{"compound": "gas-phase reaction dmbd → CH3C(CH2)C(CH2)CH2 + H", "system": "dmbd: 2,3-dimethylbutadiene", "method": "r²SCAN-D4//PBE0-D3(BJ)", "remark": "not checked against measurements", "ΔrH(298 K) [kJ mol⁻¹]": 355.7}